First-principles data

When a Sb_Ge center in BeGeN2 (Pna2_1) is calculated with r2SCAN with HSE06 band edges (remark: further charges may be stable), the zero-phonon line for hole capture in charge state -1 is 3.70 eV, the Franck-Condon shift dFC for capture of a hole by a center of charge -1 is 1.28 eV, the mean phonon energy Eph for capture of a hole by the -1 charge state is 60 meV, the lower bound on the Huang–Rhys factor S for hole capture in charge state -1 is 21.5, the classical activation barrier to radiationless hole capture at a centre of charge -1 is 1.14 eV and the emission peak energy for radiative hole capture in charge state -1 is 2.42 eV.

When the (211) surface of cubic SrVO3 (Pm-3m) (ending in half a plane of O over SrVO) is calculated with r2SCAN, the displacement of surface oxygen atoms away from the middle of the slab is 0.40 angstrom.

We ran r2SCAN+rVV10 with HSE06 band edges on a Sb_Al center in Al4Sb3As (P-43m) (remark: further charges may be stable) and found that its N_unpaired (q = +2) is 0.00, its N_unpaired (q = +1) is 1 and its N_unpaired (q = 0) is 0.00.

We ran r2SCAN on a neutral La vacancy in LaPt5 (P6/mmm) (La-rich) and found that its unrelaxed E_form is 6.54 eV and its change in total magnetic moment is 0.0 Bohr magnetons.

When the (100) surface plane of Y5MgZn4 (P4/mmm) (outermost layer 2 Zn (out of MgZn4), subsurface 5 Y) is calculated with r2SCAN, the workfunction is 3.65 eV.

We ran r2SCAN with HSE06 band edges on a V_F center in beta-YF3 (crystallographic site 8d, x/a = 0.17, y/b = 0.56, z/c = 0.88) (remark: further charges may be stable) and found that its N_unpaired (q = +1) is 0.00, its N_unpaired (q = 0) is 1 and its N_unpaired (q = -1) is 0.00.

When the (011) surface plane of UO2(IO3)2 (P2_1/c) (outermost layer I, subsurface O) is calculated with r2SCAN, the displacement of surface iodine atoms away from the middle of the slab is 0.37 angstrom.

We ran HSE06 on the (10-11) surface plane of 9R-CsNiF3 (outermost layer CsF, subsurface Cs, from the bulk band edges) and found that its VBM depth below vacuum is 6.35 eV.

We ran r2SCAN on the (001) surface of LaZn2GaAl (Imm2) (ending in Zn over ZnAl) and found that its workfunction is 4.05 eV.

We ran r2SCAN with HSE06 band edges on a Te_As center in LaAs2 (Cc) (lattice site 4a (0.2 0.38 0.1), growth environment most favourable for its incorporation) (remark: further charges may be stable) and found that its charge-state +1 formation energy (EF at the VB maximum) is -0.33 eV and its charge-state 0 formation energy (EF at the VB maximum) is 0.71 eV.

When the (10-10) surface of ErPdZn (P-62m) (ending in half a plane of Zn over Pd and, on the other side, ending in half a plane of Zn over ErPdZn) is calculated with r2SCAN, the mean surface excess energy per unit area is 1.35 J m⁻² and the average isotropic surface stress (positive = tensile) is 0.4 N/m.

When the Mg_Si–Zr_Si center in alpha-quartz SiO2 (P3_221) is calculated with HSE06 (remark: Mg_Si–Zr_Si(0) has rearranged away from the named sites; the host may rearrange around Mg_Si–Zr_Si(0)), the metastable (1-/0) defect level above the top of the valence band is 3.75 eV and the metastable (1-/0) defect level below the bottom of the conduction band is 4.03 eV.

When the (101) surface of ScAsS (Pnma) (ending in Sc over S, from the bulk band edges) is calculated with r2SCAN, the VBM depth below vacuum is 4.22 eV.

When the (111) surface plane of Cr3Al (Pm-3n) (outermost layer a half layer of Al, subsurface 3 Cr) is calculated with r2SCAN, the workfunction is 4.03 eV.

We ran HSE06 on a Cl_i center in AgBiSCl2 (Cmcm) and found that its (1-/1+) defect level above the top of the valence band is 0.86 eV and its (1-/1+) defect level below the bottom of the conduction band is 1.10 eV.

We ran r2SCAN on K4ThMo4O16 (I4_1/a) and found that its shortest Mo–O bond length is 1.73 angstrom, its shortest Th–O bond length is 2.40 angstrom and its shortest K–O bond length is 2.66 angstrom.

We ran r2SCAN on a chemically disordered alloy of Si0.867Tc0.133C (F-43m) and found that its avg. NN spacing (Si–C) is 1.89 angstrom and its avg. NN spacing (Tc–C) is 2.02 angstrom.

When an I_Te center in InTe (R-3m) is calculated with r2SCAN+rVV10 with HSE06 band edges (remark: further charges may be stable), the zero-phonon line for hole capture in charge state -1 is 0.73 eV, the Franck-Condon shift dFC for capture of a hole by a center of charge -1 is 0.34 eV, the mean phonon energy Eph for capture of a hole by the -1 charge state is 11 meV, the lower bound on the Huang–Rhys factor S for hole capture in charge state -1 is 30.7, the classical activation barrier to radiationless hole capture at a centre of charge -1 is 0.11 eV and the emission peak energy for radiative hole capture in charge state -1 is 0.39 eV.

Experiment gives PtS (P42/mmc) a band gap of 0.64 eV (thermal gap). We ran r2SCAN on PtS (P4_2/m) and found that its calculated bandgap is 0.46 eV.

We ran r2SCAN+U on the (10-1) surface plane of CaNiH3BP2O10 (C2/c) (outermost layer O (out of 3 O), subsurface PO, H, 2 O (out of 3 O) and O) and found that its occupied surface-state level above the bulk VBM is 1.21 eV, its surface LUMO depth below the bulk conduction band minimum is 0.52 eV and its isotropic part of the surface stress tensor (positive for tension) is 0.0 N/m.

When the (001) surface plane of Y3Ir (Pnma) (outermost layer 2 Y, subsurface Y) is calculated with r2SCAN, the displacement of surface yttrium atoms away from the middle of the slab is -0.06 angstrom.

We ran r2SCAN with HSE06 band edges on SrCuAs (P63/mmc) (remark: only lower bounds) and found that its p-type pinning level above the valence band edge is -2.26 eV and its n-type doping limit below the CBM is 0.32 eV.

We ran r2SCAN+rVV10 with HSE06 band edges on Sr on Ag's site in K2AgAs3Se6 (P21/c) (in the growth that favours it most) (remark: further charges may be stable) and found that its defect formation enthalpy with the Fermi energy at midgap is 1.56 eV.

We ran r2SCAN+U on the (10-2) surface plane of Tutton salt Cs2Cr(SO4)2·6H2O (outermost layer 2 H, subsurface O, from the bulk band edges) and found that its VBM depth below vacuum is 3.28 eV.